Relaxed structures from a DFT study of an ordered monolayer of the phosphonic acid C12H27O3P (R-PO(OH)2 → RPO3H* + H*, R = dodecyl, H* on a surface anion) on bare β-Ga2O3(010)

They can include metastable forms, forms that only their symmetry keeps from distorting, and reference structures, such as a clean host or a free molecule. Many lattices were held, and may come from another functional. Learned potentials proposed many of the starting structures, and made any amorphous part.

A slab (24 C, 24 Ga, 54 H, 42 O and 2 P atoms), relaxed in rev-vdW-DF2 with the first 20 atoms held:
146
Lattice="2.8843 11.8541 0 -5.7975 0 0 0 0 48" pbc="T T F"
O -4.342 0.069 1.014
O -4.298 3.641 1.036
O -1.664 3.983 1
O -1.263 7.878 1
O 1.372 8.219 1.035
O 1.416 11.791 1.014
Ga -4.383 1.8 1.404
Ga -0.049 4.481 1.366
Ga -2.877 7.38 1.366
Ga 1.456 10.06 1.404
Ga -1.458 0.983 2.488
Ga -2.792 4.064 2.471
Ga -0.135 7.796 2.471
Ga -1.469 10.877 2.488
O 0.099 5.854 2.574
O -3.025 6.006 2.574
O 0.068 2.008 2.723
O -2.979 2.07 2.684
O 0.053 9.79 2.684
O -2.995 9.852 2.722
O -1.494 0.032 4.142
O -1.642 4.074 4.136
O -1.326 7.804 4.073
O 1.288 7.978 4.125
O -1.425 11.838 4.147
O -4.23 3.883 4.162
Ga -0.003 4.907 4.234
Ga -2.945 6.942 4.194
Ga -4.463 1.913 4.261
Ga 1.547 9.969 4.253
Ga -0.144 7.811 5.569
Ga -1.439 1.034 5.699
O -3.013 2.071 5.726
Ga -2.797 4.053 5.716
O -3.029 5.954 5.724
O 0.115 9.786 5.702
Ga -1.449 10.828 5.704
O 0.156 1.946 5.783
O 0.017 5.912 5.782
O -3.049 9.916 5.756
O -1.435 7.904 7.108
O 1.337 8.01 7.167
O -1.491 0.019 7.272
Ga -4.369 1.888 7.294
O -4.267 3.908 7.29
O -1.66 4.148 7.316
Ga -2.955 6.896 7.305
Ga 1.54 9.972 7.282
O -1.372 11.781 7.306
Ga -0.019 4.949 7.435
Ga -0.132 7.854 8.437
O 0.16 1.794 8.747
O -2.992 2.124 8.687
Ga -1.516 1.078 8.819
O 0.073 9.641 8.789
Ga -2.864 4.015 8.883
O -3.169 5.967 8.921
O 0.087 6.132 8.914
O -3.016 9.908 8.875
Ga -1.364 10.827 8.904
H -4.179 6.051 9.13
H 0.533 2.404 9.465
H 2.205 10.294 9.592
O -4.755 3.775 10.162
O -1.536 4.114 10.242
O 1.293 11.739 10.243
O -1.23 11.644 10.552
P -0.226 3.919 11.028
P -2.758 0.063 11.311
O -0.384 2.575 11.845
H 0.757 5.95 11.827
H -1.332 2.174 11.916
H 0.089 9.613 11.946
O -2.692 1.403 11.981
C -0.017 5.271 12.227
H -0.971 5.826 12.245
H -3.293 10.284 12.208
C 0.365 10.551 12.463
H -3.823 3.552 12.809
C 1.786 10.452 13.031
H -0.37 10.702 13.274
H 2.074 11.414 13.494
C 0.343 4.76 13.632
H 1.483 8.39 13.609
C -4.084 4.072 13.747
H -1.845 8.798 13.67
H -3.296 4.836 13.914
H -0.441 4.053 13.95
C 1.891 9.32 14.055
H -2.188 2.173 14.277
H 0.295 5.608 14.337
C -2.484 9.048 14.54
H -4.745 2.213 14.587
C -4.072 3.042 14.882
H 1.242 9.55 14.921
H -2.058 9.971 14.982
H -2.845 6.995 15.095
C -2.69 2.478 15.213
H -0.341 7.434 15.183
C -2.418 7.909 15.554
H -3.31 0.458 15.674
H -0.783 0.485 15.704
H -2.064 3.274 15.666
H -4.514 3.485 15.796
C -1.007 7.6 16.052
C -2.748 1.28 16.164
H -1.367 5.505 16.416
H -3.069 8.145 16.418
C -1.373 0.77 16.598
H 1.124 5.905 16.636
H -0.596 8.483 16.579
C -0.963 6.378 16.968
H -3.336 1.549 17.063
H -0.81 1.6 17.071
H 0.921 10.596 17.084
H -2.355 10.692 17.19
C 0.43 6.03 17.49
C 1.446 11.444 17.569
H -0.022 3.935 17.757
H -1.648 6.536 17.823
H -3.317 4.185 17.895
H 0.829 6.877 18.084
C -2.979 10.98 18.059
C 0.442 4.757 18.338
H 0.823 11.724 18.441
H -2.456 11.833 18.534
H -3.569 8.961 18.578
H -1.046 9.085 18.647
C -3.96 4.324 18.786
H -4.445 2.234 19.025
C -3.04 9.814 19.047
H -1.917 2.43 19.149
H -0.205 4.901 19.225
H -3.491 5.137 19.374
C -1.662 9.351 19.525
C -3.961 3.037 19.612
H 2.143 10.106 19.921
C -2.559 2.596 20.03
H -2.241 7.307 20.02
H -1.143 10.199 20.011
H -4.592 3.179 20.509
C -1.726 8.164 20.485
H -2.582 1.66 20.611
H -2.07 3.365 20.652
H -0.719 7.828 20.783
H -2.279 8.423 21.403

A slab (24 Ga and 36 O atoms), relaxed in rev-vdW-DF2 with the first 20 atoms held:
60
Lattice="2.8843 11.8541 0 -5.7975 0 0 0 0 48" pbc="T T F"
O -4.342 0.069 1.014
O -4.298 3.641 1.036
O -1.664 3.983 1
O -1.263 7.878 1
O 1.372 8.219 1.035
O 1.416 11.791 1.014
Ga -4.383 1.8 1.404
Ga -0.049 4.481 1.366
Ga -2.877 7.38 1.366
Ga 1.456 10.06 1.404
Ga -1.458 0.983 2.488
Ga -2.792 4.064 2.471
Ga -0.135 7.796 2.471
Ga -1.469 10.877 2.488
O 0.099 5.854 2.574
O -3.025 6.006 2.574
O 0.068 2.008 2.723
O -2.979 2.07 2.684
O 0.053 9.79 2.684
O -2.995 9.852 2.722
O -1.621 4.04 4.071
O -1.346 7.832 4.054
O 1.282 8.015 4.138
O -1.497 0.046 4.175
O -4.25 3.85 4.157
Ga -0.006 4.908 4.217
Ga -2.963 6.953 4.2
Ga 1.545 10.001 4.218
O -1.427 11.81 4.175
Ga -4.49 1.869 4.306
Ga -2.804 4.003 5.59
Ga -0.183 7.829 5.551
O -3.053 2.024 5.742
O -2.946 5.936 5.704
O 0.05 5.95 5.724
O 0.09 9.825 5.71
Ga -1.506 0.992 5.808
O -3.04 9.966 5.759
Ga -1.466 10.921 5.81
O 0.152 1.784 5.861
O -4.28 3.917 7.126
O -1.547 4.012 7.079
O -1.35 7.963 7.14
O 1.445 7.958 7.129
Ga 1.467 9.902 7.131
Ga -2.835 6.853 7.332
Ga -0.005 4.976 7.365
O 1.276 11.811 7.441
Ga -4.556 1.957 7.499
O -1.49 11.77 7.525
Ga 0.014 7.729 8.447
Ga -2.854 4.165 8.459
O -2.998 2.365 8.778
O 0.383 9.535 8.777
Ga -0.275 11.27 8.837
O 0.082 2.221 8.921
O -2.913 5.908 8.881
O 0.012 6 8.882
Ga -1.436 1.386 9.167
O -2.268 0.146 10.207

A slab (12 C, 24 Ga, 27 H, 39 O and 1 P atoms), relaxed in rev-vdW-DF2 with the first 20 atoms held:
103
Lattice="2.8843 11.8541 0 -5.7975 0 0 0 0 48" pbc="T T F"
O -4.342 0.069 1.014
O -4.298 3.641 1.036
O -1.664 3.983 1
O -1.263 7.878 1
O 1.372 8.219 1.035
O 1.416 11.791 1.014
Ga -4.383 1.8 1.404
Ga -0.049 4.481 1.366
Ga -2.877 7.38 1.366
Ga 1.456 10.06 1.404
Ga -1.458 0.983 2.488
Ga -2.792 4.064 2.471
Ga -0.135 7.796 2.471
Ga -1.469 10.877 2.488
O 0.099 5.854 2.574
O -3.025 6.006 2.574
O 0.068 2.008 2.723
O -2.979 2.07 2.684
O 0.053 9.79 2.684
O -2.995 9.852 2.722
O -4.224 3.866 4.148
O -1.605 4.042 4.08
O -1.324 7.815 4.075
O 1.296 7.994 4.146
O -1.497 0.038 4.152
Ga 0.012 4.914 4.216
Ga -2.942 6.944 4.214
O -1.43 11.826 4.154
Ga -4.479 1.887 4.268
Ga 1.552 9.977 4.264
Ga -2.775 4.022 5.598
Ga -0.154 7.834 5.589
Ga -1.466 1.012 5.731
O -3.04 2.045 5.732
O -2.978 5.924 5.732
O 0.038 5.927 5.741
O 0.109 9.819 5.726
Ga -1.462 10.858 5.737
O 0.148 1.896 5.806
O -3.074 9.97 5.798
O -1.535 3.943 7.134
O -1.411 7.911 7.112
O -4.288 3.883 7.196
O 1.354 7.975 7.173
Ga -4.43 1.903 7.335
Ga 1.494 9.963 7.316
O -1.521 0.06 7.352
Ga -0.014 4.979 7.376
Ga -2.926 6.87 7.363
O -1.396 11.811 7.365
Ga -2.847 4.126 8.5
Ga -0.09 7.728 8.462
O -3.021 2.278 8.795
O 0.068 9.57 8.758
Ga -1.572 1.135 8.892
O 0.094 1.997 8.897
O -2.932 5.876 8.895
O -0.012 5.991 8.902
O -3.054 9.884 8.884
Ga -1.368 10.719 8.891
H 2.201 10.268 9.622
H -5.175 1.776 9.702
O 1.175 11.816 10.31
O -1.359 11.683 10.452
H 1.038 9.373 11.066
P -2.944 0.168 11.326
H -3.483 7.526 11.375
H 0.864 6.535 11.549
H -0.605 8.911 11.52
H -1.855 5.739 11.575
H -3.096 4.474 11.694
H -0.851 2.934 11.831
O -3.014 1.528 11.907
C 0.354 9.288 11.926
H 0.173 4.376 12.007
C 1.618 7.102 12.128
C -2.484 5.178 12.295
C 0.156 10.686 12.526
C -0.437 3.646 12.572
C 0.961 8.26 12.885
H -0.057 0.876 12.996
C -3.39 6.162 13.037
H 1.043 10.98 13.115
H -4.336 2.776 13.179
C -1.588 4.389 13.249
H -0.706 10.728 13.211
H 1.733 8.759 13.5
C 0.442 2.888 13.576
H 0.198 7.884 13.592
H -4.078 5.61 13.704
H -2.752 6.779 13.702
H -2.202 3.678 13.831
C -0.079 1.491 13.919
H -1.15 5.096 13.984
H -1.14 1.537 14.231
H -2.604 10.595 14.41
H 0.521 3.485 14.507
H -3.988 0.785 14.688
C -5.048 0.799 15.003
C -2.641 11.234 15.311
H 2.112 11.234 15.665
H -5.081 1.405 15.927
H -2.025 10.749 16.085

A slab (12 C, 24 Ga, 27 H, 39 O and 1 P atoms), relaxed in rev-vdW-DF2 with the first 20 atoms held:
103
Lattice="2.8843 11.8541 0 -5.7975 0 0 0 0 48" pbc="T T F"
O -4.342 0.069 1.014
O -4.298 3.641 1.036
O -1.664 3.983 1
O -1.263 7.878 1
O 1.372 8.219 1.035
O 1.416 11.791 1.014
Ga -4.383 1.8 1.404
Ga -0.049 4.481 1.366
Ga -2.877 7.38 1.366
Ga 1.456 10.06 1.404
Ga -1.458 0.983 2.488
Ga -2.792 4.064 2.471
Ga -0.135 7.796 2.471
Ga -1.469 10.877 2.488
O 0.099 5.854 2.574
O -3.025 6.006 2.574
O 0.068 2.008 2.723
O -2.979 2.07 2.684
O 0.053 9.79 2.684
O -2.995 9.852 2.722
O -4.224 3.866 4.149
O -1.606 4.045 4.079
O -1.324 7.813 4.077
O 1.295 7.993 4.147
O -1.498 0.036 4.15
Ga 0.013 4.914 4.215
Ga -2.943 6.943 4.216
O -1.43 11.826 4.152
Ga -4.479 1.887 4.269
Ga 1.551 9.974 4.264
Ga -2.775 4.023 5.597
Ga -0.154 7.833 5.592
Ga -1.466 1.011 5.728
O -3.04 2.045 5.733
O -2.979 5.926 5.739
O 0.04 5.927 5.741
O 0.108 9.816 5.73
Ga -1.464 10.853 5.731
O 0.147 1.897 5.805
O -3.075 9.965 5.798
O -1.533 3.944 7.131
O -1.412 7.912 7.117
O -4.287 3.88 7.197
O 1.348 7.976 7.181
O -1.527 0.055 7.343
Ga -4.431 1.901 7.337
Ga 1.496 9.96 7.321
Ga -0.012 4.979 7.375
Ga -2.929 6.874 7.372
O -1.396 11.809 7.354
Ga -2.845 4.129 8.494
Ga -0.096 7.725 8.472
O -3.006 2.286 8.808
O 0.063 9.561 8.799
Ga -1.566 1.136 8.882
O 0.115 1.971 8.906
O -2.927 5.876 8.904
O -0.006 5.986 8.901
O -3.053 9.881 8.885
Ga -1.372 10.726 8.884
H 2.194 10.276 9.616
H -5.149 1.651 9.679
O 1.228 11.789 10.268
O -1.306 11.788 10.388
P 0.008 11.842 11.32
H -0.347 9.5 11.402
H 1.175 7.783 11.558
H 2.26 10.094 11.725
H -2.166 7.935 11.843
H -3.182 5.651 11.931
C 0.112 10.212 12.109
O -2.87 1.178 12.196
H -0.716 5.717 12.291
C 1.589 8.192 12.504
C 1.527 9.721 12.462
H -1.793 3.468 12.659
C -2.801 7.636 12.702
C -2.777 6.115 12.851
H -0.539 10.237 12.998
H 0.682 3.622 13.153
C -1.389 5.548 13.154
H 0.926 7.817 13.306
H 1.839 10.143 13.432
H -0.409 1.429 13.525
C -1.417 4.062 13.512
H -2.344 8.098 13.599
H -3.466 5.828 13.668
C -0.064 3.513 13.965
H -0.952 6.113 14.002
H -3.782 1.78 14.268
H -2.154 3.905 14.323
H -2.004 11.376 14.287
C -0.121 2.047 14.397
H 0.312 4.128 14.808
H 0.438 11.628 14.919
C -4.596 1.539 14.971
H -0.931 1.915 15.139
C -4.585 0.031 15.223
C -0.33 11.37 15.666
H -0.323 10.277 15.81
H -4.373 2.071 15.917
H -2.468 11.618 15.973
H -0.022 11.832 16.619

A slab (12 C, 24 Ga, 27 H, 39 O and 1 P atoms), relaxed in rev-vdW-DF2 with the first 20 atoms held:
103
Lattice="2.8843 11.8541 0 -5.7975 0 0 0 0 48" pbc="T T F"
O -4.342 0.069 1.014
O -4.298 3.641 1.036
O -1.664 3.983 1
O -1.263 7.878 1
O 1.372 8.219 1.035
O 1.416 11.791 1.014
Ga -4.383 1.8 1.404
Ga -0.049 4.481 1.366
Ga -2.877 7.38 1.366
Ga 1.456 10.06 1.404
Ga -1.458 0.983 2.488
Ga -2.792 4.064 2.471
Ga -0.135 7.796 2.471
Ga -1.469 10.877 2.488
O 0.099 5.854 2.574
O -3.025 6.006 2.574
O 0.068 2.008 2.723
O -2.979 2.07 2.684
O 0.053 9.79 2.684
O -2.995 9.852 2.722
O -4.224 3.866 4.148
O -1.605 4.043 4.079
O -1.322 7.815 4.078
O 1.297 7.994 4.148
O -1.496 0.036 4.151
Ga 0.013 4.915 4.215
Ga -2.94 6.945 4.214
O -1.429 11.825 4.153
Ga -4.478 1.886 4.268
Ga 1.553 9.975 4.266
Ga -2.776 4.023 5.596
Ga -0.151 7.835 5.594
Ga -1.463 1.009 5.73
O -3.037 2.043 5.732
O -2.974 5.927 5.735
O 0.039 5.928 5.74
O 0.11 9.819 5.733
Ga -1.462 10.856 5.736
O 0.151 1.892 5.806
O -3.074 9.969 5.801
O -1.531 3.939 7.129
O -1.405 7.915 7.122
O -4.282 3.881 7.187
O 1.354 7.975 7.178
Ga -4.424 1.898 7.334
Ga 1.499 9.961 7.324
O -1.526 0.061 7.35
Ga -0.01 4.974 7.371
Ga -2.923 6.875 7.366
O -1.393 11.806 7.364
Ga -2.846 4.132 8.49
Ga -0.088 7.718 8.475
O -3.017 2.291 8.814
O 0.079 9.552 8.801
Ga -1.565 1.152 8.882
O 0.109 2.002 8.89
O -2.921 5.878 8.896
O 0.001 5.979 8.899
O -3.059 9.896 8.888
Ga -1.362 10.705 8.887
H 2.202 10.314 9.616
H -5.164 1.745 9.688
O 1.259 11.852 10.302
O -1.284 11.7 10.42
H -2.095 9.044 11.333
P 0.022 11.847 11.337
H 0.694 9.552 11.419
H -3.786 6.947 11.497
H -0.868 7.853 11.822
H 0.454 4.679 12.051
O -2.968 1.189 12.202
H -2.496 5.937 12.152
C -1.59 8.6 12.214
C 0.345 10.276 12.177
C -3.28 6.665 12.441
H -3.907 3.952 12.802
H 1.211 10.498 12.823
H -0.806 2.376 13.04
C 1.027 4.617 12.999
C -0.818 9.677 12.984
C -2.615 7.881 13.088
H -1.506 10.471 13.327
C -4.263 6.001 13.404
H -3.389 8.6 13.417
H 0.673 6.678 13.576
H -5.029 1.961 13.746
C -0.167 2.523 13.93
H -0.408 9.217 13.901
H -2.107 7.546 14.013
C 0.168 4.002 14.108
H -1.761 0.284 14.153
H -0.767 4.587 14.219
H -3.764 5.903 14.388
H 2.687 11.769 14.916
C -1.157 0.451 15.058
H 0.713 4.122 15.065
C -0.881 1.949 15.157
H -1.842 2.481 15.304
H -0.273 2.152 16.06
H 0.82 10.655 16.179
C 0.994 11.74 16.273
H -2.873 0.372 16.397
H -1.318 0.051 17.201
